Computed values

Compound; Case; Theory; Remark; Result
gaseous Rh(OH)2; name: dihydroxorhodium; r2SCAN-D4//ωB97X-D3(BJ); "not checked against measurements; a ground state's spin is unsure"; adiabatic ionization energy (AIE) 8.92 eV
gaseous Ni(NH3); name: amminenickel; r2SCAN-D4//ωB97X-D3(BJ); "not checked against measurements; a ground state's spin is unsure"; "adiabatic ionization energy (AIE) 6.08 eV; EA_ad (anion is a loosely bound fragment complex) 0.55 eV"
gaseous AlEt2; name: diethylaluminium; PBE0-D3(BJ)//ωB97X-D3(BJ); -; adiabatic ionization energy (AIE) 6.08 eV
gaseous Rh(O2CH)2; name: bis(formato)rhodium; ωB97M-V//ωB97X-D3(BJ); "not checked against measurements; a ground state's spin is unsure"; adiabatic ionization energy (AIE) 9.33 eV